First-principles data

An O atom (bonded to 4 In; 3.15 Å from the defect) at interstitial H (charge +1; as a hydroxyl; nearest metals Ga at 2.6 Å, In at 2.7 Å, In at 2.8 Å, In at 2.8 Å and Ga at 3.1 Å) in indium gallium oxide (amorphous, 2 In per 1 Ga) was studied in HSE06 on r2SCAN geometries (remark: such values missed their lab check; a learned potential made the glass), where its ¹⁷O quadrupole coupling C_Q (eQV_zz/h) equals 2.71 MHz.
The gallium self-interstitial in gallium phosphide (overall spin moment 0 μB when the defect charge is +3, 1 μB when it is +2) was studied in DD-r2SCAN (remark: such values missed their lab check), where its FWHM at 0 K of the luminescence from electron capture by a centre of charge +3 equals 0.15 eV.
Within DFT (r2SCAN), the hydrogen–lanthanum complex (Hᵢ–La_Hf) in ordered Hf₀.₅Zr₀.₅O₂ (Pc) (polar o-phase, (001) planes stacked Hf/Zr/Hf/Zr, q = 0) (remark: such values missed their lab check) is found to have an O 1s binding energy shift relative to defect-free bulk in the initial-state approximation (single atom 3.1 Å from the defect centre) of -0.04 eV, an O 1s binding energy shift relative to defect-free bulk in the initial-state approximation (single atom 3.2 Å from the defect centre) of -0.04 eV, a mean O 1s BE shift vs. defect-free bulk in the initial-state approximation (2 atoms 3.5 Å from the defect centre, lower-valued of 2 groups at this distance) of -0.15 eV, an initial-state O 1s core-level binding energy shift relative to the pristine crystal for an atom 3.5 Å from the defect center (higher value of 2 inequivalent site types at that distance) of -0.02 eV, an O 1s binding energy shift relative to defect-free bulk in the initial-state approximation (single atom 4.7 Å from the defect centre) of 0.19 eV and an O 1s binding energy shift relative to defect-free bulk in the initial-state approximation (single atom 4.9 Å from the defect centre) of 0.20 eV.
A substitutional vanadium impurity at the indium site in ordered In₀.₅Al₀.₅P (P-4m2) (using elemental reference phases for the atomic chemical potentials) was studied in hybrid DFT (HSE06) (remark: a hybrid suits this metal reservoir poorly; not checked against measurements), where its defect formation energy E^f for a mid-gap Fermi level equals -0.25 eV, its defect charge state q (E_F at midgap) equals 0.00 e, its defect formation energy at the valence band maximum (q = 0) equals -0.25 eV and its defect formation energy at the valence band maximum (q = -1) equals 1.37 eV.
Within rev-vdW-DF2, the band of the torsion of CH3 bonded to three Ru (one mode per cell) at the reacting site after the step AlMe2(OiPr) → AlMe(OiPr)* + Me* on pristine Ru(0001) (1.0 nm² per periodic cell) (remark: such values missed their lab check in r2SCAN+rVV10; the product may have lower forms) is found to have an ω_harm of 466 1/cm.
gaseous RuO2F (name: fluorodioxoruthenium) was studied in G0W0@ωB97X-D3(BJ)//ωB97X-D3(BJ) (remark: not checked against measurements), where its binding energy of occupied level 1 counted down from the HOMO, degenerate levels counted once equals 10.6 eV, its binding energy of occupied level 2 counted down from the HOMO, degenerate levels counted once equals 10.9 eV, its binding energy of occupied level 3 counted down from the HOMO, degenerate levels counted once equals 11.2 eV, its binding energy of occupied level 4 counted down from the HOMO, degenerate levels counted once equals 13.2 eV, its binding energy of occupied level 5 counted down from the HOMO, degenerate levels counted once equals 13.8 eV and its binding energy of occupied level 6 counted down from the HOMO, degenerate levels counted once equals 14.0 eV.
The reaction B-O + HCl → B-Cl + H-O of one molecule with one B-O bond in borosilicate glass with four B to 15 Si (modelled as Si30B8O72) (at one 1.36 Å bond picked as typical, with the attacked B bonded to 3 O, and the leaving O to 1 B and 1 Si at an angle of 143° to the bond, in the product) was studied in r2SCAN+rVV10 (remark: the glass is a bond-switching model), where its net atomic charge on the attacked B (Bader) equals 2.33 e, its Bader charge on the leaving O atom equals -1.45 e, its Bader charge on the Cl atom of the molecule equals -0.73 e and its transferred-H Bader charge equals 0.66 e.
A Ga atom (bonded to 4 O; 3.23 Å from the defect) at interstitial H (charge +1; as a hydroxyl; nearest metals Zn at 2.5 Å, In at 2.5 Å, Ga at 2.7 Å, In at 2.7 Å and In at 2.9 Å) in amorphous mixed oxide of indium, gallium and zinc in the atomic proportions 2:1:1 was studied in LAK on r2SCAN geometries (remark: such values missed their lab check; a learned potential made the glass; includes a lasting rearrangement of the glass), where its C_Q(⁷¹Ga) equals 18.8 MHz.
The reaction Ge-Se + HCl → Ge-Cl + H-Se of one molecule with one Ge-Se bond in amorphous GeSe (at one 2.4 Å bond picked as typical, with the attacked Ge bonded to 4 Se, and the leaving Se to 2 Ge at an angle of 98° to the bond) was studied in PBE0-D3(BJ) on r2SCAN+rVV10 geometries (remark: not checked against measurements; a learned potential made the glass), where its encounter complex energy relative to the infinitely separated molecule and glass equals -0.06 eV.
Within HSE06-D3(BJ)//r2SCAN+rVV10, the etch reaction SrF2(s) + 2 CH3COOH(g) → Sr(CH3COO)2(g) + 2 HF(g) of bulk crystalline SrF₂ (Fm-3m) (remark: only r2SCAN+rVV10 has a lab check's verdict) is found to have an overall reaction energy per atom removed of 3.80 eV.
Within hybrid DFT (HSE06), the nitrogen–chlorine complex (N_O–Cl_O) in corundum (alumina) (minimum-energy configuration at every charge state) (remark: the supercell may bias an open shell's anisotropy; not checked against measurements) is found to have a lowest diagonal component of the elastic dipole tensor in its principal axes, for charge state +1 and a Fermi level at the valence band edge (positive if it swells the crystal) of 15.2 eV, an intermediate principal component of the defect elastic dipole in charge state +1, Fermi energy at the valence-band maximum, positive for a defect that expands the host of 18.9 eV and a largest eigenvalue of the defect force-dipole tensor at charge +1, with the Fermi level at the valence band edge (positive when the defect expands the lattice) of 31.1 eV.
A V atom (in C3H8O3V; bonded to 3 O, and to O of the surface) of the adsorbed product of the step O-VO(OiPr)2* + H2O → O-VO(OH)(OiPr)* + iPrOH (earlier: VO(OiPr)3 binds at O-H and loses OiPr as iPrOH) on OH-terminated α-cristobalite SiO₂(101) bearing 4.9 single Si–OH groups per square nanometer (0.61 nm⁻² coverage) was studied in r2SCAN ΔSCF on r2SCAN+rVV10 geometries (remark: not checked against measurements; the product may have lower forms; less sure, as electrons probably drifted into a level that the hole pulls down; less sure for a transition metal in a compound), where its core-level V 2p3/2 binding-energy shift (relative to V bonded to 4 O in gaseous VO(OiPr)3) equals 0.85 eV and its final-state (screening) part of the V 2p3/2 shift (relative to V bonded to 4 O in gaseous VO(OiPr)3) equals -0.44 eV.